DFT results

r2SCAN+rVV10 run on potassium calcium iodide [#62] finished: hole effective mass in the heaviest direction = 3.08 m₀, splitting between the top two valence bands at the VBM = 0.03 eV, smallest vertical gap to the next band up among states near the conduction band edge = 0.00 eV, minimum VB1–VB2 splitting over states near the VBM = 0.00 eV, magnitude of the exchange splitting of the conduction band edge = 0.00 eV, abs(E_v↑ − E_v↓) = 0.00 eV